First-principles data

With HSE06, we obtain for substitutional Cu on the Si site in zinc blende SiGe in #216 (an ordered alloy, charge -2, spin 1/2, about Cs symmetry, nucleus: Cu with 4 Ge at 2.32 to 2.36 Å, part of the defect, 2.36 Å from the atom with the most spin) (remark: not checked against measurements) a quadrupole coupling eQVzz/h of ⁶³Cu of -44.1 MHz and a field-gradient asymmetry η of 0.38.
With CCSD(T)//ωB97X-D3(BJ), we obtain for the gas-phase dissociation SnH3(iPr) → SnH3 + iPr (remark: not checked against measurements) a bond dissociation energy at 0 K of 2.64 eV.
With r2SCAN, we obtain for Si on Ga's site next to interstitial N in wurtzite GaN in P63mc (charge 0) (remark: such values missed their lab check, which had only other elements) an initial-state Ga 2p binding-energy shift from the perfect crystal (one atom 2.6 Å from the defect's centre) of -0.28 eV, an initial-state Ga 2p binding-energy shift from the perfect crystal (mean over 2 atoms 3.0 Å from the defect's centre, the lower in value of 2 sorts there) of -0.41 eV, an initial-state Ga 2p binding-energy shift from the perfect crystal (mean over 2 atoms 3.0 Å from the defect's centre, the higher in value of 2 sorts there) of 0.16 eV, an initial-state Ga 2p binding-energy shift from the perfect crystal (one atom 3.6 Å from the defect's centre) of 0.04 eV and an initial-state Ga 2p binding-energy shift from the perfect crystal (mean over 2 atoms 3.8 Å from the defect's centre) of 0.20 eV.
Calculations on C on S's site in free-standing monolayer SnS (puckered) with HSE06 (remark: such sites, shapes and spins missed their lab check) yield a net spin moment (charge -2) of 0.0 μB, a distance from the C atom to its nearest neighbour, Sn (charge -2) of 2.18 Å and a Bader charge of the C atom (charge -2) of -1.64 e.
Calculations on an N atom (in C4H12N2Zr; bonded to 2 C and Zr; accepting an H bond from O; one of 2 alike) of the adsorbed product of the step O-H* + O-Zr(NMe2)3* → (O)2Zr(NMe2)2* + HNMe2 (earlier: Zr(NMe2)4 binds at O-H and loses NMe2 as HNMe2) on hydroxylated α-Al₂O₃(0001) surface with 15.3 bridging OH groups per nm² (adsorbate coverage of 0.73 per nm²) with HSE06 ΔSCF on r2SCAN+rVV10 geometries (remark: not checked against measurements; the product may have lower forms) yield a core-level N 1s binding-energy shift (relative to N bonded to 2 C and Zr in gaseous Zr(NMe2)4) of -1.25 eV.
Calculations on the gas-phase reaction Al(CH3CH(CH2)CH3)2(acac) → Al(CH3CH(CH2)CH3)(acac) + CH3CH(CH2)CH3 (acac: acetylacetonate) with ωB97M-V//PBE0-D3(BJ) (remark: not checked against measurements) yield a reaction enthalpy at 298 K of 317.4 kJ/mol.
With HSE06, we obtain for substitutional Li on the Al site paired with H in an interstitial position in wurtzite AlN in #186 (minimum-energy configuration at every charge state) (remark: not checked against measurements) a relaxation volume (charge -1, Fermi level at the valence band top) of 5.4 Å³, a relaxation volume (charge -1, Fermi level at the conduction band bottom) of -1.6 Å³, a slope of the formation energy with tensile biaxial strain in the (001) plane (charge -1, Fermi level at the valence band top) of -203 meV/% and a slope of the formation energy with tensile strain under uniaxial stress along [100] (charge -1, Fermi level at the valence band top) of -72 meV/%.
Calculations on the reaction Si-Si + H2 → Si-H + H-Si of one molecule with one Si-Si bond in a-Si:H (10% H, H₁₂Si₁₀₈ cell) (at one 2.34 Å bond picked for a low transition state, with the attacked Si bonded to 4 Si, and the leaving Si to 4 Si at angles of 93°, 104° and 139° to the bond, with the molecule beside it, before it reacts) with r2SCAN+rVV10 (remark: a learned potential made the glass) yield a distance from the attacked Si to the leaving Si of 2.34 Å, a distance from the attacked Si to the molecule's attacking H of 3.10 Å, a distance from the molecule's attacking H to the transferred H of 0.76 Å and a distance from the leaving Si to the transferred H of 3.19 Å.
With rev-vdW-DF2 on r2SCAN+rVV10 geometries, we obtain for Ga/1T-SnS₂ monolayer with one upper-face S monovacancy (one Ga atom, no substrate) (remark: not checked against measurements; from below, a trap on the path costs more to leave) a barrier to pass through the sheet from where it lands (from above) of 1.21 eV and a barrier to pass through the sheet from where it lands (from below) of 1.45 eV.
Calculations on a Si atom (bonded to O and 3 C) of intact adsorbed SiMe3(OH) on adsorbate-free (111) surface of CoSi₂ with Si/Co/Si as its top three atomic layers (adsorbate coverage of 0.91 per nm²) with r2SCAN on r2SCAN+rVV10 geometries (remark: the hole is probably overscreened in this small cell) yield a Bader charge of Si (with the core hole, counting its charge) of 2.10 e and an adsorbate's gain of Bader electrons with the core hole (which overstates the charge transfer) of 0.40.
With transition-state theory on ωB97M-V//r2SCAN+rVV10, we obtain for the reaction O-BCl2* + NH3 → O-BCl(NH2)* + HCl (co-reactant's ligand exchange; following O-H* + BCl3 → O-BCl2* + HCl; the grafted B is bonded to one O of the surface) on hydroxylated α-cristobalite SiO₂(101) with 4.9 single silanols per nm² (surface supercell of 1.63 nm²) (remark: r2SCAN+rVV10 missed its lab check on barriers; the products lie above the transition state) a log10 of the rate of crossing the barrier in s⁻¹ (from the gas at 1 Torr, per free site, 400 °C) of 4.4, a log10 of the rate constant of crossing the barrier in s⁻¹ (from the adsorbed state, 100 °C) of -0.3, a log10 of the rate constant of crossing the barrier in s⁻¹ (from the adsorbed state, 200 °C) of 2.6, a log10 of the rate constant of crossing the barrier in s⁻¹ (from the adsorbed state, 300 °C) of 4.5 and a log10 of the rate constant of crossing the barrier in s⁻¹ (from the adsorbed state, 400 °C) of 5.9.
Calculations on gaseous SnH3(NiPr2)⁻ (doublet, anion of: (diisopropylamido)trihydridotin) with ωB97X-D3(BJ) (remark: the ion is at best metastable) yield a shortest Sn-H distance (center to ligand) of 1.751 Å, a longest Sn-H distance (center to ligand) of 1.877 Å, a Sn-N distance of 2.299 Å, a smallest H-Sn-H angle of 95 degrees, a largest H-Sn-H angle of 102 degrees and a smallest H-Sn-N angle of 92 degrees.
With ωB97M-V/SMD//B3LYP-D4 with no outer waters, we obtain for the aqueous conversion of [Cu(C4H4O5)(H2O)5] (octahedral, doublet, ligand bound by 1 carboxyl O, protonated at alcohol O) to [Cu(C4H4O5)(H2O)3] (octahedral, doublet, ligand bound by 1 alcohol OH and 2 carboxyl O, protonated at coordinated alcohol O) (balanced by liquid water; ligand, in any protonation state: L-malate) (remark: not checked against measurements) a standard Gibbs energy change at 25 °C of -18.1 kJ/mol.
Calculations on aqueous-phase scission of the silicon–oxygen bond in Si(OSiH₃)₂F-OSiH₃ (a molecular model for SiO₂) by HCl (with 3 extra water molecules treated explicitly, 1 mol L⁻¹ preassembled etchant, via an associative pathway) with B3LYP-D4/C-PCM (remark: this method missed its lab check) yield a Gibbs energy rise at 25 °C (between the two points that set ωB97M-V's barrier) of 105.4 kJ/mol.
Calculations on a substitutional Au impurity paired with a substitutional Sb impurity in diamond cubic Si in #227 (total spin moment of 1 μB in the +1 charge state and 2 μB in the 0 charge state) with r2SCAN (remark: the spin is unsure; such values missed their lab check) yield a relaxation energy (charge +1, from the geometry of charge 0) of 0.05 eV, a Huang Rhys factor (charge +1, from the geometry of charge 0) of 3.4, an effective phonon energy (charge +1, along the +1/0 configuration coordinate) of 15 meV, a relaxation energy (charge 0, from the geometry of charge +1) of 0.08 eV, a Huang Rhys factor (charge 0, from the geometry of charge +1) of 4.9 and an effective phonon energy (charge 0, along the +1/0 configuration coordinate) of 17 meV.
With HSE06, we obtain for substitutional S on the O site in ZnGaInO₄ in #10 (Ga and Zn ordered in rows, charge +3, spin 1/2, on the O site with 3 In and 1 Zn at a mean 2.12 Å, about C1 symmetry, nucleus: In with 6 O at 2.14 to 2.23 Å, 4.22 Å from the atom with the most spin) (remark: this charge is never the stable one; the isotropic part lacks core polarization) an isotropic ¹¹⁵In hyperfine coupling a of 0.55 MHz and an axial ¹¹⁵In hyperfine coupling b (A∥ = a + 2b) of 7.72 MHz.
Calculations on the reaction CH2C(NH)NH2* → CH2C(N)NH2* + H* on Ni/Si-terminated NiSi(111) with RPBE//rev-vdW-DF2 yield an activation barrier from the adsorbed reactant of 1.15 eV.
Calculations on the gas-phase dissociation As2H4 → AsH2 + AsH2 (parent molecule: diarsane) with B2GP-PLYP-D3(BJ)//ωB97X-D3(BJ) (remark: not checked against measurements) yield a bond dissociation energy at 0 K of 2.02 eV.
Calculations on Zn/Ti co-substituted wurtzite GaN with cation-site fractions of 8.33% Zn and 8.33% Ti ((0001) film, 0% biaxial strain, one Ga₄₀Zn₄Ti₄N₄₈ SQS, single-domain) with r2SCAN+rVV10 (remark: not checked against measurements) yield an elastic constant C11 of 338 GPa, an elastic constant C12 of 139 GPa, an elastic constant C13 of 107 GPa, an elastic constant C33 of 356 GPa and an elastic constant C44 of 87 GPa.
Calculations on the initial uptake of HfCl4 after the inhibitor 1,3-dimethylimidazol-2-ylidene (100 Pa; a layer with a one-molecule gap in each cell wherever it stays) on bare W(110) against amorphous Si₃N₄ having 4.3 NH₂ and 4.3 NH sites per nm² (under 10 Pa of precursor) with transition-state theory on rev-vdW-DF2//r2SCAN+rVV10 (no better than guessing on published processes) (remark: this method missed its lab check on sticking probabilities; first steps on ideal surfaces, not a film's selectivity; one patch of a glass that a learned potential made; the slab has a lower form; this approach missed its lab check on selectivity; uptake on Si3N4 may be too high; uptake on W(110) may be too high) yield a log10 of the uptake rate on W(110) over that on Si3N4 (150 °C) of 0.0, a log10 of the uptake rate on W(110) over that on Si3N4 (250 °C) of 0.0 and a log10 of the uptake rate on W(110) over that on Si3N4 (350 °C) of -0.7.
With rev-vdW-DF2//r2SCAN+rVV10, we obtain for the ligand transfer F* + Hhfac → hfac* + HF, which hands hfac to a top In atom (originally bonded to 6 F) on InF₃(011̄2) slab (cell area 1.17 nm²) (remark: not checked against measurements) an adsorption energy before reaction (negative if bound) of -0.72 eV, a reaction energy (from the separated reactants to the adsorbed products, before desorption) of -0.47 eV and a reaction energy (from the separated reactants to the separated products, in the surface's lowest form found) of -0.19 eV.
Calculations on the band of the antisymmetric N-H stretch of weakly hydrogen-bonded NH2 bonded to Si (4 modes per cell) at the reacting site after the step N-H* + MoF6 → N-MoF5* + HF on β-Si3N4(0001) with 6.0 NH2 and 6.0 NH per nm² (1.5 nm² cell) with r2SCAN+rVV10 (remark: such values missed their lab check in r2SCAN+rVV10; the product may have lower forms) yield a harmonic wavenumber of the band's lowest mode of 3586 cm-1 and a harmonic wavenumber of the band's highest mode of 3634 cm-1.
Calculations on a shorted capacitor of polar (Pca21) ZrO2 (111) between W(111) electrodes (6 cation planes thick, bcc W strained to fit the film, abrupt single-domain model, polarization counted from cubic fluorite, at the interface that the polarization points toward) with r2SCAN+rVV10 (remark: not checked against measurements; the electrode is strained by up to 7.2%) yield a distance from the film's outermost cations to the electrode's first plane of 2.63 Å, a buckling of the electrode's first plane of 0.09 Å, a Bader charge of the nearer half of the electrode of 0.05 e/nm², a mean Bader charge of the film's outermost O of -1.32 e and a greatest height of the film's O beyond its outermost cations of 0.81 Å.
Calculations on the reaction CNH2* → NH2* + C* on N-terminated ε-TaN(10-11) with optB88-vdW//rev-vdW-DF2 (remark: not checked against measurements) yield a reaction energy (each species adsorbed separately) of -0.73 eV.